CdBe4Te5 (No. 119) by r2SCAN+rVV10 → shear modulus 32 GPa, Young's modulus 81 GPa